With LAK on r2SCAN geometries, we obtain for an O atom (bonded to 1 In and 2 Ga at 1.82 to 2.08 Å) in amorphous In-Ga mixed oxide with a molar In-to-Ga ratio of 1:5 (quenched, defect-free, sample ID 1) (remark: such values missed their lab check; a learned potential made the glass) a ¹⁷O C_Q of 4.45 MHz. Calculations on N at the [001] Σ13 (320) symmetric tilt grain boundary in fcc Cu (one impurity atom per 0.69 nm²) with DFT-PBEsol (remark: only its sign in r2SCAN was checked against measurements) yield an effect of solute on work of separation, per solute atom, Rice-Wang (positive = cohesion-enhancing, negative = embrittling), without solute rearrangement to other surface sites of -0.30 eV. Calculations on the aqueous cleavage of the Si-O bond of Si(CH2NH2)(OH)2-OSiH3 (a cluster model of a low-k film or a silane's monolayer) by acid hydrolysis with H3O⁺ (3 added explicit waters, c(etchant) = 1 mol/L, along the associative path) with ωB97M-V/SMD//B3LYP-D4 (remark: this method missed its lab check; the change with temperature is unreliable) yield a Gibbs free energy barrier at 80 °C (largest rise from the reactants or any preceding minimum) of 71.6 kJ mol⁻¹, a log10 of the reaction rate per bond in 1/s from the Eyring equation at 80 °C with 1 M etchant of 2.3, a Gibbs free energy barrier at 160 °C (largest rise from the reactants or any preceding minimum) of 74.5 kJ mol⁻¹ and a log10 of the reaction rate per bond in 1/s from the Eyring equation at 160 °C with 1 M etchant of 4.0. Calculations on CF4 on an amorphous SiO2 film surface with [OH] = 4.1 nm⁻² (not dissociated, surface concentration 0.69E14 cm-2) with rev-vdW-DF2//r2SCAN+rVV10 (remark: the same calculation in r2SCAN+rVV10 missed its lab check; one small patch, and a learned potential made the glass; the surface is metastable, as it has a lower form) yield an adsorbate binding energy E_b (more negative = stronger binding) of -0.27 eV. Calculations on Ti(NMe2)4 adsorbed on 4H-SiC(0001), with one OH on each top Si atom (not dissociated, surface concentration 1.02E14 cm-2) with r2SCAN+rVV10 (remark: an idealized termination) yield a Q_Bader(adsorbate), net of 0.04 e and an adsorption-induced vacuum level shift of -0.18 eV. Calculations on the reaction Hf(NMe2)4 → Hf(NMe2)3* + NMe2* (Hf(NMe2)4 = tetrakis(dimethylamido)hafnium) at a full inhibitor layer of 3-hexyne (bound by hexyne + H* → C6H11*; 2.8 per nm²) on Cu2O(100) with 5.6 bridging OH/nm² (model of native copper oxide) (supercell area of 1.43 nm²) with HSE06-D3(BJ)//r2SCAN+rVV10 (remark: not checked against measurements; a product has no bond to the surface, and might desorb; a surface atom is drawn up, over an unknown barrier) yield a reaction energy from the separated reactants to the adsorbed products of 1.23 eV. Calculations on an In atom (neighbours O at 2.04, 2.09, 2.29 and 2.44 Å; H at 1.72 Å; nearest metal Zn at 3.12 Å; 1.72 Å from the defect) at an O vacancy holding two H (charge 0; as two H on metals; the missing O was bonded to 2 In and 1 Zn; nearest metals In at 2.0 Å, Zn at 2.1 Å, In at 2.1 Å, Zn at 3.6 Å and Zn at 3.6 Å) in amorphous InGaZnO4 of low density (5.53 g/cm³) with HSE06 on r2SCAN geometries (remark: such values missed their lab check, which had only other elements; a learned potential made the glass) yield a ¹¹⁵In quadrupolar coupling constant C_Q of -513 MHz and a quadrupole asymmetry parameter η of 0.55. With RPBE//rev-vdW-DF2, we obtain for an adlayer of atomic O on Si/Ti-terminated C54-TiSi2(131) (axes a < b < c) (1.11 nm² cell) (remark: not checked against measurements; the surface itself rearranges; at best metastable in rev-vdW-DF2; may be far too high, as forms that rebuild the surface were set aside) an average formation energy per adsorbed species at 16.3 per square nanometre, relative to O2 in the gas phase of -3.33 eV. Calculations on the band of the antisymmetric Si-N stretch of NH bonded to two Si (one mode per cell) on amorphous Si3N4 with surface NH2 (4.3 nm⁻²) and NH (4.3 nm⁻²) (simulation cell of 1.2 nm²) with rev-vdW-DF2 (remark: one small patch, and a learned potential made the glass) yield a bond length averaged over the stretching bonds of 1.704 angstrom. With r2SCAN+rVV10, we obtain for wurtzite GaN with 8.33% Zn and 8.33% Ti on the cation sublattice ((0001) film, -2% biaxial strain, one Ga40Zn4Ti4N48 SQS) an average Z*_Born(Ga) for directions perpendicular to c of 2.66 e, an average Born effective charge of Ga along the c axis of 2.82 e, an average Z*_Born(Zn) for directions perpendicular to c of 1.83 e, an average Born effective charge of Zn along the c axis of 2.13 e, an average Z*_Born(Ti) for directions perpendicular to c of 3.50 e and an average Born effective charge of Ti along the c axis of 3.96 e. With r2SCAN+rVV10, we obtain for the etch step CF4(g) → CF3 (on 1 Ir and 1 O) + F (on 1 Ir) (CF4 breaking its C-F bond) on bare IrO2(110) (1.20 nm² cell) (remark: not checked against measurements; a structure isn't fully relaxed) a reaction barrier with respect to the adsorbed reactant of 1.63 eV, a transition-state energy relative to the separated reactants of 1.01 eV, a backward reaction barrier of 3.42 eV and an effective barrier, defined as the largest rise from any state to a later state of 1.63 eV. Calculations on the reaction Ru(dmbd)(CO)3 → Ru(CO)3* + dmbd* (Ru(dmbd)(CO)3 = tricarbonyl(2,3-dimethylbutadiene)ruthenium) on bare TiN(100) (1.16 nm² cell) with optB88-vdW//r2SCAN+rVV10 (remark: not checked against measurements) yield a reaction energy from the separated reactants to the adsorbed products of -2.49 eV.